formula	space group	method	remark	result
Sr6YMn(BO3)6	P-1	DFT-HSE06	-	calculated least direct gap 3.04 eV
EuIr2P2	P3_221	DFT-HSE06	-	calculated least direct gap 0.70 eV
Ba6O18Sc2W3	R-3m	DFT-HSE06	-	calculated least direct gap 4.13 eV; calculated band gap with spin-orbit coupling 4.04 eV; calculated least direct gap with spin-orbit coupling 4.04 eV
As2CsNaPd	Cmcm	r²SCAN+rVV10	-	calculated least direct gap 0.99 eV
Al2Au2SSe3	C2	DFT-HSE06	-	calculated least direct gap 3.02 eV; calculated band gap with spin-orbit coupling 2.60 eV; calculated least direct gap with spin-orbit coupling 2.90 eV
Cr2Rb3S6Sc	C2/m	DFT-HSE06	-	calculated least direct gap 2.80 eV
CoMnO7P2	P1	DFT-HSE06	-	calculated least direct gap 4.57 eV
BaMnO6Rh	P312	DFT-HSE06	-	calculated least direct gap 1.24 eV
C8H16Br2S2Se	C2/c	r²SCAN+rVV10	-	calculated least direct gap 2.33 eV
RbTlSiSeS2	C2/m	r²SCAN+rVV10	-	calculated least direct gap 2.75 eV; calculated band gap with spin-orbit coupling 2.37 eV
CdH2Cl2	C2/m	DFT-HSE06	-	calculated least direct gap 5.51 eV; calculated band gap with spin-orbit coupling 5.49 eV
Na2S4SbTl	P-42_1c	DFT-HSE06	-	calculated least direct gap 2.93 eV; calculated band gap with spin-orbit coupling 2.63 eV; calculated least direct gap with spin-orbit coupling 2.84 eV
C14H10FN3O	P-1	DFT-HSE06	-	calculated least direct gap 2.50 eV; calculated band gap with spin-orbit coupling 2.48 eV
Ag5CaO6Sb	P-31c	DFT-HSE06	-	calculated least direct gap 1.40 eV; calculated band gap with spin-orbit coupling 1.38 eV; calculated least direct gap with spin-orbit coupling 1.38 eV
LiTlThCl6	P-31c	r²SCAN+rVV10	-	calculated least direct gap 4.26 eV; calculated band gap with spin-orbit coupling 4.11 eV
O4PdSr2	Pbam	DFT-r2SCAN	-	calculated least direct gap 1.05 eV
BiHoI6	C2	DFT-HSE06	4f levels left out	calculated least direct gap 3.68 eV
BeF4NaTl	P2_1/m	DFT-HSE06	-	calculated least direct gap 6.07 eV; calculated band gap with spin-orbit coupling 5.66 eV; calculated least direct gap with spin-orbit coupling 5.81 eV
MnO6PoRa	P312	DFT-HSE06	-	calculated least direct gap 2.97 eV; calculated band gap with spin-orbit coupling 2.92 eV
Au2Cs3O4	C2	DFT-HSE06	-	calculated least direct gap 2.96 eV; calculated band gap with spin-orbit coupling 2.87 eV; calculated least direct gap with spin-orbit coupling 2.90 eV
K3Mg2CdCl9	P-3m1	DFT-HSE06	-	calculated least direct gap 5.04 eV; calculated band gap with spin-orbit coupling 4.85 eV
NaSCN·2H2O	P-1	r²SCAN+rVV10	-	calculated least direct gap 4.99 eV
Ac3O9Rh2Sc	P-3m1	DFT-HSE06	-	calculated least direct gap 2.97 eV; calculated band gap with spin-orbit coupling 2.96 eV; calculated least direct gap with spin-orbit coupling 2.96 eV
Cl7FeSe	P1	DFT-HSE06	-	calculated least direct gap 3.48 eV